Computed values

r²SCAN+SOC run on AuCu2 [I4/mmm] finished: mean density of states in a window of roughly ±0.4 eV centred on EF = 0.297 states/eV per atom
optB88-vdW run on TaMn3Ni12 [P4/mmm] finished: mean density of states in a window of roughly ±0.4 eV centred on EF = 0.897 states/eV per atom, spin polarisation in the vicinity of the Fermi level = 20.48 %, max. atomic spin moment ms = 3.253 Bohr magnetons
LDA run on WRh3 [P63/mmc] finished: mean density of states in a window of roughly ±0.4 eV centred on EF = 0.718 states/eV per atom
HISS run on In4Se3S2 [C2/m], Sb substituting for Se (5-fold site), 11.1% Sb-doped finished: mean density of states in a window of roughly ±0.4 eV centred on EF = 0.182 states/eV per atom
HSE06 run on Ag7Al3 [Pm] (remark: doubtful) finished: mean density of states in a window of roughly ±0.4 eV centred on EF = 0.214 states/eV per atom
PBEsol run on Sc2Ni3Zn [P63/mmc] finished: mean density of states in a window of roughly ±0.4 eV centred on EF = 0.652 states/eV per atom
HSE06 run on Ti2GeN [R-3m], Si substituting for Ge, 1 of 7 replaced finished: mean density of states in a window of roughly ±0.4 eV centred on EF = 0.486 states/eV per atom
PBEsol run on Sr2Rh3PtGa4 [P-4m2], Sn substituting for Ga (site 2 of 3), 1 of 16 replaced finished: mean density of states in a window of roughly ±0.4 eV centred on EF = 0.422 states/eV per atom